DFT results

| compound | symmetry | system | functional | result | experiment |
|---|---|---|---|---|---|
| Pa2Re3Al9 | Cmcm | - | r2SCAN, at 300 K with vibrations | volume at 300 K with vibrations by r2SCAN 17.15 Å³ per atom | - |
| double perovskite Sr₂GaTaO₆ | Fm-3m | - | r²SCAN | electron effective mass 1.45 electron masses | - |
| GaTeI | Pmn2₁ | - | HSE06 | calculated least direct gap 2.52 eV | - |
| BaB2O3F2 | P31m | - | r²SCAN | formation energy -3.19 eV per atom | - |
| Sc₃SnC | Pm-3m | - | r2SCAN+rVV10 | calculated band gap 0.00 eV | - |
| In₂Te₃ | Pmmn | - | r2SCAN+rVV10 | electron effective mass 0.25 electron masses | In2Te3 (α, cubic, F-43m): electron mass 0.7 m_e |
| MnSbS₂Br | C2/m | - | r2SCAN+rVV10 | hole mass in the heaviest direction 4.55 mₑ; holes' distance to the next band at their edge 0.22 eV; electrons' least distance to the next band, among the states near their edge 0.31 eV; holes' least distance to the next band, among the states near their edge 0.15 eV | - |
| Nb₂NClF₆ | Pma2 | - | the Bethe-Salpeter equation (on r2SCAN's bands) | binding energy of the lowest singlet exciton by the Bethe-Salpeter equation 1.103 eV; height of the first bright exciton above the lowest singlet 107 meV; separation of the lowest singlet from the first that isn't dark 107 meV; total oscillator strength of the first bright exciton 1.32 per nm³; best-polarised oscillator strength of the first bright exciton 4.0 per nm³; height of the lowest singlet exciton above the lowest triplet 60.7 meV | - |
| NaCuO | Cmme | - | r2SCAN, averaged at 300 K | mean hole mass 0.984 mₑ | - |
| CaPdTe | F-43m | - | r2SCAN+rVV10 | formation energy -1.19 eV per atom | - |
| TlReO₄ | Cmc2₁ | spin-unpolarized | r²SCAN | density 6.76 g/cm³; cohesive energy 5.14 eV/atom | TlReO4 (phase not stated): density 6.89 g/cm³ |
| LiNbCo₂ | Fm-3m | spin-unpolarized | r²SCAN | formation energy 0.12 eV per atom | - |
| Pt₂Ga₂Sn | P-3m1 | wavelength: 633, thickness: 10 | PBEsol, from the optical spectrum | plasma energy of the free electrons 7.14 eV | - |
| beta-SrNH | - | - | r2SCAN+rVV10 | magnetic moment 0.00 μB per atom | - |
| cubic LuH₂ | - | - | r²SCAN | formation energy -0.76 eV per atom | formation enthalpy -49.5 kcal/mol (from dissociation pressures) |
| RbPN2 | I-42d | - | HSE06 | calculated least direct gap 4.48 eV | - |